Computed values

crystal; symmetry; case; functional; result
zirconium vanadium boride (ZrVB4); P6/mmm; -; DFT-HSE06; DOS within ~0.4 eV of EF 0.262 states/eV per atom
intermetallic SrMgNiGa; R3m; barium dopant on a strontium site, 1 out of 8; DFT-r2SCAN; DOS within ~0.4 eV of EF 0.604 states/eV per atom
intermetallic Hf4PdCu; Cmmm; neutral copper vacancy, supercell of 36 atoms; DFT-HSE06; DOS within ~0.4 eV of EF 0.526 states/eV per atom
PtTe2; P-3m1; Be substituting for Pt, 1 in 9; DFT-PBEsol; DOS within ~0.4 eV of EF 0.371 states/eV per atom
V2Al3; C2/m; -; DFT-HSE06; DOS within ~0.4 eV of EF 0.263 states/eV per atom
magnesium lanthanum silicide (MgLaSi2); I4_1/amd; -; vdW-DF; DOS within ~0.4 eV of EF 0.273 states/eV per atom
intermetallic Rh3Sn; Fmmm; -; DFT (LDA); DOS within ~0.4 eV of EF 1.104 states/eV per atom
intermetallic Sc3Ir2Co; P-3m1; zirconium dopant on a scandium site (next to 1 Co and 7 Ir), Zr doping level: 5.56%; DFT-PBEsol; "DOS within ~0.4 eV of EF 0.372 states/eV per atom; largest on-site spin moment 0.660 μB"
barium vanadium oxide (Ba5V5O14); P-3m1; tantalum dopant on a vanadium site (site 2 of 3), 1 out of 5; DFT (LDA); "DOS within ~0.4 eV of EF 0.380 states/eV per atom; spin polarization around the Fermi energy 46.47 %; net μ_spin per cell 4.747 μB; largest on-site spin moment 1.476 μB"
iron iridium silicide (Fe3IrSi4); R3; germanium dopant on a silicon site (next to 6 Fe, 1 Ir and 6 Si), 1 out of 16; DFT-r2SCAN; "DOS within ~0.4 eV of EF 0.462 states/eV per atom; spin polarization around the Fermi energy -51.15 %; net μ_spin per cell 12.44 μB"
ZrMoSeTe3; P3m1; -; DFT (LDA); DOS within ~0.4 eV of EF 0.404 states/eV per atom
vanadium chromium boride (V2CrB6); P6/mmm; zirconium dopant on a vanadium site, 1 out of 12; DFT-r2SCAN; "DOS within ~0.4 eV of EF 0.368 states/eV per atom; spin polarization around the Fermi energy 0.31 %; largest on-site spin moment 1.986 μB"